Formula & System & Theory & Remark & E° vs SHE [V] \\
\hline
the aqueous half-reaction [Co(C2H4NO2)(H2O)4]²⁺ + e⁻ ⇌ [Co(C2H4NO2)(H2O)4]⁺ & ligand, in any protonation state: glycinate & r2SCAN-D4/SMD//B3LYP-D4 with 12 explicit outer waters & the method's mean absolute error on like measurements is 0.30 V & 0.39 \\
aqueous half-reaction [Co(H2O2)(O2)(H2O)4]⁺ + e⁻ ⇌ [Co(HO2)2(H2O)3] + H2O & ligand, in any protonation state: peroxide & ωB97M-V/C-PCM//B3LYP-D4 with no outer waters and a literature proton hydration energy & the same calculation in ωB97M-V/SMD missed its lab check; a ligand is largely a radical, so the oxidation state is only formal & 0.64 \\
aqueous half-reaction [Cu(C2H7NO)2(H2O)2]²⁺ + e⁻ ⇌ [Cu(C2H7NO)2]⁺ + 2 H2O & ligand, in any protonation state: ethanolamine & r2SCAN-D4/SMD//B3LYP-D4 with no outer waters and a literature proton hydration energy & the same calculation in ωB97M-V/SMD missed its lab check; the method's mean absolute error on like measurements is 0.26 V & 0.15 \\
aqueous half-reaction [MoOCl(OH)2(H2O)2] + e⁻ ⇌ [MoCl(OH)4(H2O)]⁻ & - & ωB97M-V/SMD//B3LYP-D4 with no outer waters and a literature proton hydration energy & this method missed its lab check; the method's mean absolute error on like measurements is 0.49 V & -0.39 \\
aqueous half-reaction [Mn(OH)2(H2O)4]⁺ + e⁻ ⇌ [Mn(OH)2(H2O)3] + H2O & - & r2SCAN-D4/SMD//B3LYP-D4 with no outer waters and a literature proton hydration energy & the same calculation in ωB97M-V/SMD missed its lab check; the method's mean absolute error on like measurements is 0.26 V & -0.19 \\
aqueous half-reaction [Mn(OH)4(H2O)2]⁻ + e⁻ ⇌ [Mn(OH)4]²⁻ + 2 H2O & - & PBE0-D3(BJ)/SMD//B3LYP-D4 with no outer waters and a literature proton hydration energy & the same calculation in ωB97M-V/SMD missed its lab check; the method's mean absolute error on like measurements is 0.38 V; a structure keeps a stray imaginary mode & -0.62 \\
cathodic reaction of [Ge(OH)$_5$]⁻ with 2 H⁺ and 2 e⁻ to give [Ge(OH)$_3$]⁻ and 2 H$_2$O in aqueous media & - & DLPNO-CCSD(T)/CBS//B3LYP-D4 plus ωB97M-V/SMD solvation with no outer waters & the same calculation in ωB97M-V/SMD missed its lab check; the method's mean absolute error on like measurements is 0.29 V & -0.07 \\
aqueous half-reaction [Co(HO2)(H2O2)(O2)(H2O)3] + e⁻ ⇌ [Co(HO2)3(H2O)3]⁻ & ligand, in any protonation state: peroxide & ωB97M-V/SMD//B3LYP-D4 with no outer waters and a literature proton hydration energy & this method missed its lab check; the method's mean absolute error on like measurements is 0.49 V; a ligand is largely a radical, so the oxidation state is only formal & 0.31 \\